Computed values

GaVGe$_2$ (space group R3m, rhombohedral), at 1 GPa; r²SCAN+rVV10; density of states N(E) averaged over approximately E$_F$ ± 0.2 eV: 0.655 states/eV per atom; average v$_F$: 4.541 10⁵ m/s